Calculated properties

- Pd7Sr (space group Fm-3m, cubic): SG4 density of states N(E) averaged over approximately EF ± 0.2 eV 1.404 states/eV per atom, VRH shear modulus G 47.11 GPa, polycrystalline Young's modulus (Hill) 127.8 GPa, elastic constant C11 183.4 GPa, elastic constant C12 130.1 GPa, elastic constant C44 68.90 GPa
- NbW2Ta3 (space group Cmm2, orthorhombic): HISS density of states N(E) averaged over approximately EF ± 0.2 eV 0.724 states/eV per atom
- Zn2AuMg (space group I-4m2, tetragonal): SOGGA11 density of states N(E) averaged over approximately EF ± 0.2 eV 0.253 states/eV per atom, ⟨vF⟩ 10.78 10⁵ m/s
- Al2CuNiPt2Ti2 (space group P-4m2, tetragonal), -1% uniaxial deformation along [001]: DFT-PBEsol density of states N(E) averaged over approximately EF ± 0.2 eV 0.644 states/eV per atom, E(ε) − E(0) 0.138 meV per atom, longitudinal stress in uniaxial tension (+) or compression (−) -0.320 GPa
- D022 Pd3Ta (space group I4/mmm, tetragonal), biaxial ε∥ = +3%, (001) plane: TM density of states N(E) averaged over approximately EF ± 0.2 eV 0.391 states/eV per atom, ⟨vF⟩ 4.988 10⁵ m/s, E(ε) − E(0) 25.10 meV per atom, average in-plane stress (tensile positive) 8.257 GPa
- CuPtAl2 (space group Pmmm), on the lattice of IrPtAl2: mBEEF density of states N(E) averaged over approximately EF ± 0.2 eV 0.291 states/eV per atom, ⟨vF⟩ 8.088 10⁵ m/s
- CdPd5As (space group P4/mmm, tetragonal): DFT-HSE06 density of states N(E) averaged over approximately EF ± 0.2 eV 0.256 states/eV per atom
- Fe2ZrSi2 (space group I4/mmm, tetragonal): MGGAC density of states N(E) averaged over approximately EF ± 0.2 eV 0.586 states/eV per atom
- Ta4Ti (space group R-3m, rhombohedral), biaxial ε∥ = -2.4%, (0001) plane: PBEsol+SOC density of states N(E) averaged over approximately EF ± 0.2 eV 1.583 states/eV per atom
- HgPdYGe2 (space group I-4m2, tetragonal), fixed YPdZnGe2 cell: r²SCAN+SOC density of states N(E) averaged over approximately EF ± 0.2 eV 0.197 states/eV per atom
- Pt2Mo-type Ni2Mo, biaxial ε∥ = -4.5%, (001) plane: DFT (LDA) density of states N(E) averaged over approximately EF ± 0.2 eV 0.641 states/eV per atom, ⟨vF⟩ 4.094 10⁵ m/s
- NiAs-type NbS, optimized from the NiAs prototype: PBEsol+SOC density of states N(E) averaged over approximately EF ± 0.2 eV 0.652 states/eV per atom, ⟨vF⟩ 5.191 10⁵ m/s
- Rh5Ti (space group Cmmm, orthorhombic), +1% uniaxial deformation along [001]: DFT-HSE06 density of states N(E) averaged over approximately EF ± 0.2 eV 0.658 states/eV per atom, E(ε) − E(0) 1.249 meV per atom, longitudinal stress in uniaxial tension (+) or compression (−) 2.932 GPa
- GaPt2Mn (space group Fm-3m, cubic): DFT-r2SCAN density of states N(E) averaged over approximately EF ± 0.2 eV 0.449 states/eV per atom, ⟨vF⟩ 7.523 10⁵ m/s, spin polarization near EF -17.79 %, largest on-site spin moment 4.113 Bohr magnetons
- SnInCu2Sb2 (space group R3m, rhombohedral): HISS (remark: doubtful: it relaxed to a cell whose proportions differ from the given one's by over 8%) density of states N(E) averaged over approximately EF ± 0.2 eV 0.297 states/eV per atom
- Pt2ZrSe4Te2 (space group P3m1, trigonal): DFT (LDA) density of states N(E) averaged over approximately EF ± 0.2 eV 0.279 states/eV per atom
- PtRu (space group P4/mmm, tetragonal): mBEEF density of states N(E) averaged over approximately EF ± 0.2 eV 1.257 states/eV per atom, ⟨vF⟩ 5.271 10⁵ m/s
- Zr4Sn3HfN2 (space group Fmmm, orthorhombic): DFT (LDA) density of states N(E) averaged over approximately EF ± 0.2 eV 0.716 states/eV per atom
- Cu4PdHf (space group F-43m, cubic): DFT (LDA) density of states N(E) averaged over approximately EF ± 0.2 eV 0.436 states/eV per atom
- CuSiSO2 (space group Pmc2_1, orthorhombic): r²SCAN+rVV10 density of states N(E) averaged over approximately EF ± 0.2 eV 0.300 states/eV per atom, spin polarization near EF -73.36 %
- Au3BaSi (space group I4mm, tetragonal): DFT-PBEsol density of states N(E) averaged over approximately EF ± 0.2 eV 0.400 states/eV per atom, orientationally averaged unscreened plasma frequency 4.077 eV, ωp (basal plane) 4.030 eV, Drude plasma energy ħω_p along the c axis 4.170 eV, orientation-averaged ρλ product 18.20 10⁻¹⁶ Ω m², product of resistivity and electron mean free path in the ab plane 18.02 10⁻¹⁶ Ω m²
- AuV5 (space group Cmmm, orthorhombic): r²SCAN+SOC density of states N(E) averaged over approximately EF ± 0.2 eV 0.878 states/eV per atom
- Ti3RuAl3Sn2 (space group P-62m): HISS density of states N(E) averaged over approximately EF ± 0.2 eV 0.405 states/eV per atom
- C11b MoGe2: DFT-PBEsol density of states N(E) averaged over approximately EF ± 0.2 eV 0.234 states/eV per atom, ⟨vF⟩ 3.989 10⁵ m/s